{"compound": "Nb1 Se2", "space_group": "R-3m", "method": "LDA", "density of states within about 0.4 eV of the Fermi level [states/eV per atom]": 0.525}
{"compound": "Ag1 Ca2 Cl6 Li1", "space_group": "R3", "method": "PET-MAD-S 1.6 (machine-learned potential)", "lowest optical phonon at the zone centre (negative if imaginary) [cm⁻¹]": 56.21}